DFT results

Calculations on the reaction Si-H + HCl → Si-Cl + H2 of one molecule with one Si-H bond in hydrogenated amorphous silicon carbonitride (SiCN:H) with 39% H (modelled as Si36N22C28H54) (at one 1.49 Å bond picked as typical, with the attacked Si bonded to 2 H and 2 C, and the leaving H to 1 Si) with rev-vdW-DF2 on r²SCAN+rVV10 geometries (remark: barely checked against measurements; the glass is a bond-switching model; probably about 0.2 eV too low, to judge by coupled cluster on molecules) yield a transition-state energy relative to the gas-phase molecule and pristine glass of 0.88 eV and an activation energy relative to the molecule's lowest-energy state next to the bond of 1.48 eV.
Calculations on the reaction Ru(EtCp)2 → Ru(EtCp)* + EtCp* (Ru(EtCp)2 = bis(ethylcyclopentadienyl)ruthenium) at a full inhibitor layer of butanal (bound by butanal → C4H7O* + ½ H2; 6.1 per nm²), less one molecule per cell, on bare Co(0001) (1.47 nm² cell) with optB88-vdW//r²SCAN+rVV10 (remark: not checked against measurements; from a constrained structure, not a true saddle; the inhibitors move aside, over an unknown barrier; the reference layer relaxed to a lower form) yield a transition-state energy relative to the separated reactants of 6.65 eV, a surface reaction barrier starting from the adsorbed state of 7.36 eV and an ETS(inhibited) − ETS(uninhibited), each at its best site of 7.10 eV.
With HSE06-D3(BJ)//r²SCAN+rVV10, we obtain for the reaction Hf(NMe2)4 → Hf(NMe2)3* + NMe2* (Hf(NMe2)4 = tetrakis(dimethylamido)hafnium) at a full inhibitor layer of bis(dimethylamino)dimethylsilane (bound by SiMe2(NMe2)2 + H* → SiC4H12N* + C2H7N; 1.4 per nm²), less one molecule per cell, on Cu₂O(100) with 5.6×10¹⁴ cm⁻² bridging OH (copper native oxide model) (lateral cell area: 1.43 nm²) (remark: not checked against measurements; from a constrained structure, not a true saddle) a transition-state energy relative to the separated reactants of -0.94 eV and a surface reaction barrier starting from the adsorbed state of 0.70 eV.
Calculations on the reaction Ru(tmm)(CO)3 → Ru(tmm)(CO)2* + CO (Ru(tmm)(CO)3 = tricarbonyl(trimethylenemethane)ruthenium) at a full inhibitor layer of CF3COOH (bound by CF3COOH + NH2* → C2O2F3* + NH3; 3.4 per nm²) on amorphous Si₃N₄ film surface with NH₂ and NH site densities of 4.3 and 4.3 nm⁻², respectively (lateral cell area: 1.16 nm²) with optB88-vdW//r²SCAN+rVV10 (remark: not checked against measurements; its edge-sharing tetrahedra may be unusually reactive; one patch of a glass that a learned potential made; the slab has a lower form) yield a transition-state energy relative to the separated reactants of 1.46 eV, a surface reaction barrier starting from the adsorbed state of 2.20 eV, an ETS(inhibited) − ETS(uninhibited), each at its best site of 0.75 eV, a ΔE_rxn (separated reactants → adsorbed products) of 1.26 eV and a reaction energy from the separated reactants to the separated products of 1.45 eV.